Simulation summary

- O(2×1)/W(110) with threefold-hollow adsorption at θ_O = 0.5, surface W atom (bonded to H, O and 10 W; 1.2 Å below the adsorbate-free surface's top heavy atom) beside the adsorbed product of the step H2S → SH* + H* (H2S dissociates at a bond to H), adsorption density 0.88 nm⁻²: PBEsol ΔSCF on r2SCAN+rVV10 geometries (remark: its lab check passed, but had no case like this; the product may have lower forms) binding energy of the W 4f7/2 photoemission line (zero at the Fermi level, calibrated using one measured line) 31.54 eV, W 4f7/2 binding energy shift relative to the substrate peak 0.15 eV